diffusion of subsurface F toward the Si-terminated tetragonal WSi2(112) surface, F adlayer at 4.8 at./nm² (4 at./cell), only the most weakly held atom starting below the surface, from its energetically preferred site within a depth of 2.15 Å to its preferred surface site by BEEF-vdW on rescaled rev-vdW-DF2 geometries (remark: not checked against measurements; a host atom moved far off its site; the saddle leads to a state with another adatom moved) => overall energy barrier without zero-point correction 0.92 eV
HfF4(100) with one added HfF4 unit, ligand transfer F* + Sn(acac)2 → acac* + SnF(acac), which hands acac to the added Hf atom (originally bonded to 6 F), 1.52 nm² cell by ωB97M-V//r2SCAN+rVV10 (remark: r2SCAN+rVV10 missed its lab check on barriers; a lower path may exist; a more strongly bound state lies off this path) => effective barrier including desorption, defined as the largest rise from any state to a later state 1.54 eV
out-diffusion of fluorine at the (100) face of rhodium, 1.7 F atoms/nm² coverage, out of the favoured site 2.15 to 4.3 Å below the surface into the favoured surface site by rev-vdW-DF2 (remark: not checked against measurements; the saddle leads to a state with a displaced host atom) => overall energy barrier without zero-point correction 0.04 eV, zero-point energy correction to the barrier -0.03 eV, rate prefactor ν at 300 °C 8.6e+12 s⁻¹
outward diffusion of C at the Si-terminated ZrSi2(021) surface, axes c < a < b, 1.6 C atoms/nm², from its most stable site 2.58 to 5.16 Å deep to that up to 2.58 Å deep by r2SCAN+rVV10 on rescaled rev-vdW-DF2 geometries (remark: not checked against measurements) => overall energy barrier without zero-point correction 0.90 eV
H migration (inward) at PtSi(011) (Si termination), axes b < a < c, the most weakly bound atom of an adsorbed layer of 10.1 H atoms/nm² (8 per cell), with the others left on the surface, from its most stable site up to 2.37 Å deep to that 2.37 to 4.73 Å deep by r2SCAN+rVV10 on rescaled rev-vdW-DF2 geometries (remark: not checked against measurements) => overall energy barrier without zero-point correction 0.44 eV
chlorinated α-Al2O3(0001), with 5.1 terminal Cl and 5.1 bridging OH per nm², reaction O-H* + SiH2(NEt2)2 → O-SiH2(NEt2)* + HNEt2 (first ligand exchange), 1.37 nm² cell by ωB97M-V//r2SCAN+rVV10 (remark: r2SCAN+rVV10 missed its lab check on barriers; the path ends above the lowest product, and the step's own rise may be far lower) => energetic span of the reaction path, desorption included (largest rise from any state to a later one) 2.52 eV
NH2/NH-terminated β-Si3N4(0001) (6.0 and 6.0 nm⁻², respectively), reaction N-H* + SiBr4 → N-SiBr3* + HBr (first ligand exchange), simulation box cross-sectional area: 1.50 nm2 by rev-vdW-DF2//r2SCAN+rVV10 (remark: r2SCAN+rVV10 missed its lab check on barriers; includes a rearrangement after desorption) => overall barrier for reaction and desorption, taken as the largest uphill energy difference from any earlier to any later state 0.32 eV
diamond(111), with one H on each top C atom, etch step (*C)3CH + OH(g) → (*C)3C• + H2O(g) (OH• taking H), 0.88 nm² cell by ωB97M-V//r2SCAN+rVV10 with a CCSD(T) cluster correction (remark: this method missed its lab check on barriers; no saddle was found; semilocal DFT tends to lower or remove radicals' barriers) => effective barrier including desorption, defined as the largest rise from any state to a later state 0.29 eV
SiO2(101) surface (α-cristobalite) bearing 4.9 OH/nm² as single silanols, reaction O-Cr(acac)2* + H2O → O-Cr(OH)(acac)* + Hacac (co-reactant's ligand exchange; following O-H* + Cr(acac)3 → O-Cr(acac)2* + Hacac; the grafted Cr is bonded to one O and one OH of the surface), slab model with a 1.63 nm² lateral cell by HSE06-D3(BJ)//r2SCAN+rVV10 (remark: r2SCAN+rVV10 missed its lab check on barriers; a lower path may exist; the path ends above the lowest product, and the step's own rise may be far lower; the saddle may be that of another motion) => energetic span of the reaction path, desorption included (largest rise from any state to a later one) 2.81 eV
hydroxylated wurtzite ZnO (10-10) with terminal OH, bridging OH and H2O densities of 3.0, 3.0 and 3.0 nm⁻² respectively, reaction O-H* + SiCl4 → O-SiCl3* + HCl (first ligand exchange), slab model with a 1.34 nm² lateral cell by ωB97M-V//r2SCAN+rVV10 (remark: r2SCAN+rVV10 missed its lab check on barriers; a barrierless path may exist; a higher saddle may lie on the way; a lower path may exist; a surface atom is also pulled from its site; the path ends above the lowest product, and the step's own rise may be far lower; the saddle covers only part of the step) => energetic span of the reaction path, desorption included (largest rise from any state to a later one) 1.96 eV
outward diffusion of C at the Al-terminated Al3Ti(110) surface, 1.4 C atoms/nm², from its most stable site 2.15 to 5 Å deep to that up to 2.15 Å deep by BEEF-vdW on rescaled rev-vdW-DF2 geometries (remark: not checked against measurements; a whole plane shifted sideways, so it may depend on the slab's size) => overall energy barrier without zero-point correction 1.80 eV
inward diffusion of F at the Cu(100) surface, the most weakly bound atom of an adsorbed layer of 5.1 F atoms/nm² (3 per cell), with the others left on the surface, from its most stable site on the surface to that 2.15 to 4.3 Å deep by RPBE on rescaled rev-vdW-DF2 geometries (remark: not checked against measurements; a lower route may have been missed; the saddle leads to a state with another adatom moved) => overall energy barrier without zero-point correction 3.05 eV